r2SCAN meta-GGA gives a (001)-oriented tetragonal DyCoC surface (P42/mmc, No. 131) (outermost layer half a plane of Dy, subsurface CoC) an outward shift δz of outer Dy atoms with respect to mid-slab of -0.26 angstrom.
r²SCAN+rVV10 predicts that the (20-1) surface of Bi3Se2S2 (C2/m) (ending in BiSe over S) has an outward shift δz of outer Bi atoms with respect to mid-slab of -0.02 angstrom and an outward shift δz of outer Se atoms with respect to mid-slab of 0.17 angstrom.
r2SCAN meta-GGA predicts that the (110) surface of Heusler CuAuZn2 (Fm-3m) (ending in CuAuZn2 over CuAuZn2) has an outward shift δz of outer Cu atoms with respect to mid-slab of -0.11 angstrom, an outward shift δz of outer Au atoms with respect to mid-slab of 0.00 angstrom and an outward shift δz of outer Zn atoms with respect to mid-slab of 0.11 angstrom.
r2SCAN meta-GGA predicts that a (110)-oriented tetragonal HoAu2 surface (I4/mmm, No. 139) (outermost layer HoAu2, subsurface HoAu2) has an outward shift δz of outer Ho atoms with respect to mid-slab of 0.02 angstrom and an outward shift δz of outer Au atoms with respect to mid-slab of -0.05 angstrom.
r²SCAN+U predicts that a (11-20)-oriented rhombohedral InCrF6 surface (R-3, No. 148) (outermost layer F, subsurface F and F) has an outward shift δz of outer F atoms with respect to mid-slab of 0.64 angstrom.
r2SCAN meta-GGA gives a (001)-oriented tetragonal CrMnAs surface (P4/nmm, No. 129) (outermost layer Mn, subsurface As) an outward shift δz of outer Mn atoms with respect to mid-slab of -0.17 angstrom.
r2SCAN meta-GGA gives a (101)-oriented tetragonal Zr2NbPd surface (P4/mmm, No. 123) (outermost layer half a plane of Nb, subsurface Zr) an outward shift δz of outer Nb atoms with respect to mid-slab of -0.33 angstrom.
r2SCAN meta-GGA gives a (10-11)-oriented TiP-type ZrAs surface (outermost layer half a plane of As, subsurface As and Zr) an outward shift δz of outer As atoms with respect to mid-slab of 0.06 angstrom.
r²SCAN+U predicts that the (101) surface of Cs2KTiF6 (Immm) (ending in half a plane of K over Cs) (remark: The ionisation energy lies outside the usual range, so it may be wrong) has an outward shift δz of outer K atoms with respect to mid-slab of -0.07 angstrom.
r2SCAN meta-GGA predicts that the (103) surface of SrCu2Ga5 (Immm) (ending in Cu over 2 Ga) has an outward shift δz of outer Cu atoms with respect to mid-slab of -0.32 angstrom.
r²SCAN+rVV10 predicts that a (010)-oriented monoclinic In2Se5 surface (Cc, No. 9) (outermost layer Se, subsurface Se and Se) has an outward shift δz of outer Se atoms with respect to mid-slab of -1.52 angstrom.
r²SCAN+U predicts that a (100)-oriented monoclinic KV(SO4)2 surface (C2/m, No. 12) (outermost layer O, subsurface O) has an outward shift δz of outer O atoms with respect to mid-slab of -0.04 angstrom.
r²SCAN+U gives a (111)-oriented cubic Sr2NiTeO6 surface (Fm-3m, No. 225) (outermost layer half a plane of Ni, subsurface SrO3) an outward shift δz of outer Ni atoms with respect to mid-slab of -0.55 angstrom.
r2SCAN meta-GGA gives a (101)-oriented tetragonal Sr2MgRhO6 surface (I4/m, No. 87) (outermost layer half a plane of Mg, subsurface O) an outward shift δz of outer Mg atoms with respect to mid-slab of -0.44 angstrom.
r²SCAN+rVV10 predicts that a (01-111)-oriented beta-As2Te3 surface (R-3m, No. 166) (outermost layer Te, subsurface As) has an outward shift δz of outer Te atoms with respect to mid-slab of -0.01 angstrom.
r2SCAN meta-GGA predicts that a (100)-oriented T1-Mo5Si3 surface (outermost layer Mo, subsurface Si) has an outward shift δz of outer Mo atoms with respect to mid-slab of -0.37 angstrom.